Computed values

C6H8KN5O2 [C2/c]
functional: HSE
computed least direct gap: 4.76 eV
computed band gap with spin-orbit coupling: 4.75 eV

CdTlRbSe2 [No. 12]
functional: HSE
computed least direct gap: 2.35 eV
computed band gap with spin-orbit coupling: 1.88 eV
computed least direct gap with spin-orbit coupling: 2.22 eV

TiSc2Te4 [No. 12]
functional: HSE
computed least direct gap: 1.06 eV
computed band gap with spin-orbit coupling: 0.87 eV

Rb2DyTmSe4 [P2/m]
functional: HSE
remark: 4f levels left out
computed least direct gap: 2.72 eV